DFT results

Compound, Case, Theory, Remark, Result
amorphous In-Ga-Zn-O (In:Ga:Zn = 2:3:1), "Ga atom (neighbours O at 1.86, 1.90, 1.91 and 1.99 Å; H at 1.63 Å; nearest metal Ga at 3.00 Å; 1.63 Å from the defect) at an O vacancy with one H 2.9 Å away (charge -1; as H on metal; the missing O was bonded to 2 In and 2 Ga; the metals nearest to the vacant site are Zn at 0.9 Å, In at 2.2 Å, In at 2.4 Å, Ga at 2.6 Å and Zn at 3.4 Å)", HSE06 on r2SCAN geometries, "such values missed their lab check; a learned potential made the glass; metals trap two of the electrons, and in HSE06 such forms are almost never as stable as charge +1", ⁷¹Ga quadrupole coupling constant (C_Q) 11.4 MHz; electric field gradient asymmetry parameter 0.82
amorphous In-Ga-Zn-O (In:Ga:Zn = 1:4:1), "Ga atom (bonded to 4 O; 3.38 Å from the defect) at an O vacancy holding one H (charge +1; as H on metal; the missing O was bonded to 1 In and 2 Ga; nearest metals Ga at 2.1 Å, In at 2.5 Å, Ga at 2.6 Å, Ga at 3.2 Å and Ga at 3.4 Å)", r2SCAN, such values missed their lab check; a learned potential made the glass, ⁷¹Ga quadrupole coupling constant (C_Q) 13.9 MHz; electric field gradient asymmetry parameter 0.03
amorphous In-Ga-O with In:Ga = 1:5, "Ga atom (bonded to 4 O; 3.05 Å from the defect) at an O vacancy holding one H (charge +1; as H on metal; the missing O was bonded to 3 Ga; nearest metals Ga at 1.8 Å, Ga at 2.0 Å, Ga at 2.1 Å, Ga at 3.1 Å and Ga at 3.6 Å)", HSE06 on r2SCAN geometries, such values missed their lab check; a learned potential made the glass, ⁷¹Ga quadrupole coupling constant (C_Q) -15.3 MHz
amorphous In-Ga-Zn oxide (In:Ga:Zn = 4:1:1), "Ga atom (bonded to 4 O at 1.84 to 1.90 Å), defect-free, quenched sample 6", LAK on r2SCAN geometries, such values missed their lab check; a learned potential made the glass, ⁷¹Ga quadrupole coupling constant (C_Q) 17.8 MHz
amorphous Ga-Zn-O with Ga:Zn = 5:1, "Ga atom (bonded to 4 O at 1.81 to 1.86 Å) (the lower in coupling of 2 such), defect-free, quenched sample 5", r2SCAN with semicore states, such values missed their lab check; a learned potential made the glass, ⁷¹Ga quadrupole coupling constant (C_Q) -11.9 MHz
amorphous In-Ga-Zn oxide (In:Ga:Zn = 1:2:1), "Ga atom (bonded to 5 O at 1.92 to 2.04 Å), defect-free, quenched sample 8", r2SCAN with semicore states, such values missed their lab check; a learned potential made the glass, ⁷¹Ga quadrupole coupling constant (C_Q) 22.8 MHz
amorphous Ga-Zn-O with Ga:Zn = 1:2, "Ga atom (bonded to 4 O at 1.79 to 1.90 Å), defect-free, quenched sample 6", LAK on r2SCAN geometries, such values missed their lab check; a learned potential made the glass, ⁷¹Ga quadrupole coupling constant (C_Q) -19.6 MHz
amorphous In-Ga-O with In:Ga = 1:2, "Ga atom (bonded to 4 O at 1.82 to 1.92 Å) (the higher in coupling of 2 such), defect-free, quenched sample 6", r2SCAN with semicore states, such values missed their lab check; a learned potential made the glass, ⁷¹Ga quadrupole coupling constant (C_Q) 23.9 MHz